[transition-state theory on rev-vdW-DF2//r2SCAN+rVV10] α-cristobalite SiO2(101) with 4.9 single silanols per nm², reaction O-H* + ReF6 → O-ReF5* + HF (first ligand exchange), 1.63 nm² cell (remark: r2SCAN+rVV10 missed its lab check on barriers): log10(rate/s⁻¹) per free site from the gas at 1 Torr, 100 °C = -5.4, log10(rate/s⁻¹) per free site from the gas at 1 Torr, 200 °C = -4.3, log10(rate/s⁻¹) per free site from the gas at 1 Torr, 300 °C = -3.6, log10(rate/s⁻¹) per free site from the gas at 1 Torr, 400 °C = -3.1, base-10 logarithm of the rate constant (s⁻¹) at 100 °C, with the adsorbed state as the initial state = 2.8, base-10 logarithm of the rate constant (s⁻¹) at 200 °C, with the adsorbed state as the initial state = 4.5